DFT results

[r2SCAN+rVV10] hydrogenated amorphous silicon, with 10% H (modelled as H12Si108), reaction Si-Si + HBr → Si-Br + H-Si of one molecule with one Si-Si bond, at one 2.43 Å bond picked for a low transition state, with the attacked Si bonded to 4 Si, and the leaving Si to 4 Si at angles of 94°, 104° and 126° to the bond (remark: this method missed its lab check on reaction energies; a learned potential made the glass; other bonds change too; some cells of the glass have a lower form): G(products) − G(reactants) at 25 °C with each gas at 1 bar = -0.09 eV, G(products) − G(reactants) at 400 °C with each gas at 1 bar = 0.44 eV, G(products) − G(reactants) at 900 °C with each gas at 1 bar = 1.12 eV
[HSE06 ΔSCF on r2SCAN+rVV10 geometries] bare α-Al2O3(0001), F atom (bonded to S; F-S 1.60 Å) of intact adsorbed SF4, coverage 0.73 per nm² (remark: not checked against measurements; partly dissociated, with a bond stretched by over 18%; at best metastable, as a reacted form is lower; less sure, as electrons probably drifted into a level that the hole pulls down): F 1s core-electron binding energy shift (ΔCEBE) from F attached to S by a bond of 1.56 Å in gaseous SF₄ = -2.40 eV
[DD-r2SCAN] anatase TiO₂, Ni_Ti, net spin 2 μB at charge +2 and 1 μB at charge +1 (remark: the same atoms are lower as another defect; from an extrapolated curve; such barriers missed their lab check, and real ones can be far lower): classical e⁻ capture barrier (CCD curve crossing, q_initial = +2) = 1.01 eV, Marcus barrier for conduction-band electron capture by the +2 charge state = 0.82 eV
[DFT (r2SCAN)] amorphous In-Ga-Zn oxide (In:Ga:Zn = 1:3:2), Ga atom (neighbours O at 1.78, 1.80, 1.88 and 2.01 Å; nearest metal Ga at 2.80 Å; 2.1 Å from the defect) at an O vacancy (charge +1; the missing O was bonded to 3 Ga; nearest metals Ga at 2.1 Å, Ga at 2.5 Å, Ga at 2.6 Å, Zn at 2.7 Å and Ga at 3.5 Å) (remark: not checked against measurements; a learned potential made the glass; this method's Ga and In couplings were 30 to 70% too small in two measured radicals; the isotropic part lacks core polarization; this form is never the stable one in HSE06): Ga-69 isotropic HFCC = 105 MHz, gallium-69 principal hyperfine value of least magnitude = 100 MHz, principal ⁶⁹Ga HFCC (middle in magnitude) = 101 MHz, principal value of A(⁶⁹Ga) with the largest magnitude = 113 MHz
[rev-vdW-DF2] pristine Au(111), ordered monolayer of the alcohol C10H5F17O (R-OH → RO* + ½ H2, R = 1H,1H,2H,2H-perfluorodecyl), 2.29 molecules per nm², 1 per cell (remark: without the herringbone reconstruction): number of gauche torsions along the tails, N_g = 0 per cell, mean number of adsorbate–substrate bonds = 2 per molecule, average adsorbate–substrate bond length d(O–Au) = 2.30 Å
[hybrid DFT (HSE06)] an O vacancy with added 2 H near the interface of monoclinic HfO2(001) on amorphous SiO2, 0.2 Å into the monoclinic HfO2 from interface 1 (remark: one site in one model; a metastable level; the passivant doesn't stay bonded at the defect; a nearby site is lower; a lower state of another sort isn't counted; includes a wider rearrangement of the stack; this method missed its lab check): Fermi level above the monoclinic HfO₂ VBM at which charge states +3 and +2 have equal formation energy = 0.79 eV
[r2SCAN molecular dynamics] Si₀.₅Ge₀.₅(100)-p(2×2) (clean, buckled dimers), one impact of a neutral 35 eV Ar atom, incident along the normal, aimed at a point 0.1 Å from the middle of the widest gap between the top atoms, on a line that passes 0.51 Å from Ge 2.9 Å below the top and 1.52 Å from Ge 4.3 Å below the top, slab at 0 K, depths below the host's highest atom, negative above it (remark: one trajectory, not a mean): instantaneous slab kinetic energy (t = 1 fs) = 0.00 eV, instantaneous slab kinetic energy (t = 6 fs) = 0.00 eV, instantaneous slab kinetic energy (t = 11 fs) = 0.00 eV, instantaneous slab kinetic energy (t = 16 fs) = 0.01 eV, instantaneous slab kinetic energy (t = 21.2 fs) = 0.05 eV, instantaneous slab kinetic energy (t = 26.8 fs) = 0.46 eV
[DFT (r2SCAN)] a-InGaZnO (In:Ga:Zn = 5:1:6), O atom (bonded to 1 In, 1 Ga and 2 Zn; 2.85 Å from the defect) at an O vacancy (charge 0; the missing O was bonded to 2 In and 2 Zn; nearest metals In at 1.6 Å, In at 1.9 Å, Zn at 2.3 Å, Zn at 2.7 Å and Zn at 2.9 Å) (remark: not checked against measurements; a learned potential made the glass; with the core hole its sign may differ): initial-state oxygen 1s core-electron binding energy minus its mean value in the film without defects = -0.10 eV, O 1s binding energy shift in the initial-state approximation, relative to the same atom without the defect = 0.06 eV